First-principles data

[hybrid DFT (HSE06)] chalcopyrite CuGaSe2 (space group I-42d): theoretical Eg = 1.31 eV [measured: band gap 1.7 eV (chalcopyrite)]
[DFT (PBE)] rhombohedral In2PN (space group R3m): V/N = 21.0 A^3/atom
[DFT-LDA] orthorhombic ZrAl2MgO6 (space group Imm2): theoretical min. direct gap = 3.496 eV
[PW91] orthorhombic Al4WTi (space group Amm2): ΔHf = -0.24 eV/atom